{"formula": "(101)-oriented Y5Ru4Ni surface", "sg": "P4/mmm", "case": "thickness t = 6.6 Å", "xc": "HSE06 hybrid DFT", "calculated band gap [eV]": 0.0}
{"formula": "(10-10)-oriented Ti5Ta surface", "sg": "P-62m", "case": "thickness t = 17.4 Å", "xc": "DFT (PBEsol)", "mean distance to the nearest neighbour [Å]": 2.777, "distance between the film's outermost nuclei [Å]": 16.00, "shortest distance between two atoms [Å]": 2.657}
{"formula": "(10-10)-oriented Cs3F2Cl surface", "sg": "P-3m1", "case": "thickness t = 3.8 Å", "xc": "r2SCAN+rVV10", "ionization potential [eV]": 5.1}
{"formula": "GaCl", "sg": "C2/m", "xc": "B3LYP", "calculated widest gap near the Fermi level [eV]": 1.461, "calculated gap between filled and empty levels [eV]": 1.461}
{"formula": "BaLaCuO4", "sg": "I4mm", "case": "cadmium incorporated on the copper sublattice, site fraction 1/5", "xc": "AM05", "remark": "doubtful: the average over energy may be far from the value at the Fermi level itself, and can even change the other way", "density of states within about 0.4 eV of the Fermi level [states/eV per atom]": 0.310}
{"formula": "(100)-oriented Hf2CuIn surface", "sg": "I4/mmm", "case": "thickness t = 11.0 Å", "xc": "DFT (PBEsol)", "surface energy [J/m2]": 1.8}
{"formula": "Ga5AlAs5Sb", "sg": "Pm", "xc": "DSH", "calculated widest gap near the Fermi level [eV]": 1.223, "calculated gap between filled and empty levels [eV]": 1.223}
{"formula": "ordered In0.8Ga0.2Te0.6Se0.4", "sg": "R-3m", "xc": "r2SCAN meta-GGA", "volume [Å³/atom]": 27}
{"formula": "CaMg2V2O8", "sg": "R3m", "xc": "DFT-LDA", "remark": "doubtful: it includes the strain energy of another functional's geometry", "energy of mixing from Ca3V2O8 and Mg3V2O8 in the R-3m structure [meV/atom]": 55.18}
{"formula": "AgBS2", "sg": "C2/c", "xc": "DFT-LDA", "remark": "doubtful: it includes the strain energy of another functional's geometry", "formation energy [eV/atom]": -0.3}
{"formula": "Ti9ZnIn2", "sg": "P4/mmm", "case": "neutral indium vacancy defect, 24-site supercell", "xc": "SOGGA", "density of states within about 0.4 eV of the Fermi level [states/eV per atom]": 1.444}
{"formula": "MgBe3Po4", "sg": "P-43m", "xc": "DFT (PBEsol)", "hole mass (harmonic mean over directions) [m_e]": 0.193, "shear modulus (Hill average) [GPa]": 21.37, "Young's modulus (Hill average) [GPa]": 55.35, "highest zone-centre vibration of the computed cell [cm⁻¹]": 452.8, "energy of mixing from BePo and MgPo in the F-43m structure [meV/atom]": 58.57, "Poisson's ratio (Hill average)": 0.295}
{"formula": "Ir3Ni", "sg": "Pmmm", "case": "neutral Ni-on-Ir antisite (next to 10 Ir and 2 Ni), 32-atom cell", "xc": "TM", "density of states within about 0.4 eV of the Fermi level [states/eV per atom]": 1.224}
{"formula": "(111)-oriented Co8N surface", "sg": "Fm-3m", "case": "thickness t = 4.1 Å", "xc": "DFT (PBEsol)", "work function [eV]": 5.3}
{"formula": "Ca5Pd2", "sg": "P-1", "case": "zirconium incorporated on the calcium sublattice (4-fold site), site fraction 1/20", "xc": "r2SCAN meta-GGA", "lattice constant a [Å]": 6.666, "lattice constant b [Å]": 7.594, "lattice constant c [Å]": 8.924, "mean distance from the doped site to its 4 nearest neighbours [Å]": 2.744, "change in volume per atom [%]": -1.426}
{"formula": "(110)-oriented ScGa2N3 surface", "sg": "Cmc21", "case": "thickness t = 9.7 Å", "xc": "N12", "remark": "doubtful: it includes the strain energy of another functional's geometry", "surface energy [J/m2]": 1.4}
{"formula": "(110)-oriented B2 AlY surface", "case": "thickness t = 12.6 Å", "xc": "DFT-LDA", "calculated band gap [eV]": 0.0}
{"formula": "(11-20)-oriented CsZnInCl6 surface", "sg": "P312", "case": "thickness t = 6.5 Å", "xc": "r2SCAN+SOC", "remark": "doubtful: it includes the strain energy of another functional's geometry", "surface energy [J/m2]": 0.1}
{"formula": "ordered Ta2Ga0.5Al0.5C", "sg": "P-6m2", "case": "boron incorporated on the carbon sublattice, site fraction 1/8", "xc": "r2SCAN meta-GGA", "lattice constant a [Å]": 3.095, "lattice constant c [Å]": 13.78, "mean distance from the doped site to its 6 nearest neighbours [Å]": 2.198, "change in volume per atom [%]": 0.472}
{"formula": "Co2Ga3", "sg": "P-3m1", "xc": "vdW-DF2", "remark": "doubtful: it includes the strain energy of another functional's geometry", "formation energy [eV/atom]": 0.0}
{"formula": "Cr3W3B8", "sg": "P-1", "xc": "BEEF-vdW", "remark": "doubtful: it includes the strain energy of another functional's geometry", "formation energy [eV/atom]": -0.3}
{"formula": "Cd5OS4", "sg": "I-4m2", "xc": "optPBE-vdW", "electron effective mass [m_e]": 0.10}
{"formula": "Ti3Ru8Al5", "sg": "I4mm", "case": "Ge substituting for Al (site 1 of 5), 1 in 10", "xc": "HSE06 hybrid DFT", "density of states within about 0.4 eV of the Fermi level [states/eV per atom]": 0.443}
{"formula": "ordered TiTa0.5Nb1.5Mo5", "sg": "Pmmm", "xc": "r2SCAN meta-GGA", "density [g/cm³]": 9.725, "mean distance to the nearest neighbour [Å]": 2.758, "lattice constant a [Å]": 6.369, "lattice constant b [Å]": 6.371, "lattice constant c [Å]": 6.375, "mean distance from Ta to its 8 nearest neighbours [Å]": 2.761}
{"formula": "CsHg2TlTeSe3", "sg": "P1", "xc": "DFT (PBEsol)", "calculated band gap [eV]": 1.2}
{"formula": "β-Ga2Se3", "sg": "Cc", "case": "cadmium incorporated on the gallium sublattice (site 2 of 2), site fraction 1/20", "xc": "r2SCAN meta-GGA", "lattice constant a [Å]": 6.750, "lattice constant b [Å]": 11.85, "lattice constant c [Å]": 6.670, "mean distance from the doped site to its 4 nearest neighbours [Å]": 2.637, "change in volume per atom [%]": 0.592}
{"formula": "Y2Sn3Sb", "sg": "I41/amd", "xc": "LAK", "density of states within about 0.4 eV of the Fermi level [states/eV per atom]": 0.345}
{"formula": "ordered Sn0.25Ge0.25Si3.5C", "sg": "Pm", "xc": "AM05", "calculated band gap [eV]": 0.0}
{"formula": "(010)-oriented Ca6S5 surface", "sg": "C2/m", "case": "thickness t = 11.9 Å", "xc": "r2SCAN meta-GGA", "surface energy [J/m2]": 1.0}
{"formula": "ZrSnS4", "sg": "C2/m", "case": "sheet, 1-layer", "xc": "r2SCAN+D3(BJ)", "electron effective mass [m_e]": 0.89}
{"formula": "Sr2LaTaO6", "sg": "P21/c", "case": "scandium incorporated on the lanthanum sublattice, site fraction 1/4", "xc": "HSE06 hybrid DFT", "calculated widest gap near the Fermi level [eV]": 5.082, "calculated gap between filled and empty levels [eV]": 5.082}
{"formula": "PtAl4Si", "sg": "R-3m", "xc": "N12", "calculated band gap [eV]": 0.0}